Computed values

Calculations on CdZn5SSe5 (space group Pm) (on the lattice of MgZn5SSe5) with HSE yield a calculated electronic band gap of 2.4 eV.
With r²SCAN, we obtain for Mn4TiSc (space group F-43m) (remark: doubtful; without LO-TO splitting) a top zone-centre optical mode of 344 cm⁻¹.
With GGA-PBEsol, we obtain for AlBN2 (space group R3m) (at 3 GPa) (remark: without LO-TO splitting) a top zone-centre optical mode of 1034 cm⁻¹.
Calculations on SrCs2H4 (space group I4/mmm) with DD-r2SCANH yield a calculated lowest direct band-gap energy E_dir of 5.415 eV.
With r²SCAN, we obtain for CuGaW2O6 (space group R3) (-0.8% biaxial strain in the (0001) plane) a unit-cell edge length a of 4.810 Å, a cell parameter along the c axis of 15.48 Å, a ρ of 9.586 g cm⁻³, a mean nearest-neighbour distance of 1.960 Å, a minimum first-shell distance around W of 2.033 Å and a maximum distance from W to its first-shell neighbors of 2.085 Å.
With r2SCAN+D3(BJ), we obtain for AuSH (space group P-1) a calculated lowest direct band-gap energy E_dir of 1.538 eV.
Calculations on ordered Mg0.2Cd0.6Hg0.2O (space group P1) with r2SCAN+rVV10 yield a mean atomic volume of 15 Å3/atom.
With HSE, we obtain for Au2Ni4MnMgN2 (space group I4/mmm) (remark: not the ground state) a N(E) within ~0.4 eV of EF of 0.166 states/eV per atom, a spin polarization ratio near the Fermi energy of -12.96 % and a maximum atom-resolved spin moment of 3.496 Bohr magnetons.
With GGA-PBEsol, we obtain for ordered CsNa0.5Li0.5ZnO2 (space group Cm) a calculated electronic band gap of 2.0 eV.
With rev-vdW-DF2, we obtain for tungsten ditelluride (space group R3m) a calculated lowest direct band-gap energy E_dir of 1.076 eV.
With GGA-PBEsol, we obtain for MnNb2Ta (space group Immm) (remark: without LO-TO splitting) a top zone-centre optical mode of 279 cm⁻¹.
With HSE, we obtain for MgTa2O5 (space group Cmcm) (remark: doubtful: it includes the strain energy of another functional's geometry) a formation enthalpy of -2.5 eV atom⁻¹.